Calculated properties

When LiCe₄OS₆ [#186] is calculated with HSE06, the theoretical band-gap energy is 0.10 eV.

When Ca₃Ga₄O₉ [#35] is calculated with r²SCAN, the K0 is 104 GPa.

When K₂MgSnO₄ [#82] is calculated with r2SCAN shifted to the HSE06 gap, the long-wavelength index of refraction is 1.68, the clamped-ion dielectric permittivity ε(∞) is 2.82, the RI at 589 nm is 1.71, the birefringence Δn at long wavelengths is 0.018, the optical anisotropy Δn (589 nm) is 0.017 and the Abbe number is 31.

We ran r²SCAN on MgNb3S6 [P6322] and found that its electronic DOS at the Fermi energy is 0.34 per eV per atom.

When HfTaSe [#129] is calculated with r2SCAN+rVV10, the Hf–Se nearest-neighbor distance is 2.69 Å and the Ta–Se nearest-neighbor distance is 2.84 Å.

When Sr2Rh2Zn15 [R-3m] is calculated with r²SCAN, the ρλ along the worst axis is 21.0 ×10⁻¹⁶ Ω m².

When MgZn₂Cr₃O₈ [#166] is calculated with r2SCAN+U, the saturation magnetization is 0.65 T and the spin polarization of the density of states at the Fermi level is 100 %.

When ZrVAs [#139] is calculated with r²SCAN (remark: With all its spins parallel, the crystal lies 34 meV per spin above this order in r2SCAN, which is far less than in the model. So its spins don't follow the model, and none of these values can be relied on), the mean atomic spin moment of vanadium including its induced spin density is 1.05 μB.

When Ti₂RhZn [#123] is calculated with r²SCAN, the reflectance dip wavelength is 400 nm and the reflectance R(λ_dip) is 42 %.

We ran r²SCAN on CuSc5Se8 [F-43m] and found that its ΔEf is -1.73 eV atom⁻¹.

We ran r²SCAN on BaZnGa [#44] and found that its average imaginary part of the interband relative permittivity (800–2500 nm) is 32.

In experiments on SiC (6H, P63mc), the band gap is 3.03 eV (0 K, indirect). When 21H-SiC [#156] is calculated with GW (G₀W₀@r2SCAN), the theoretical band-gap energy is 2.88 eV.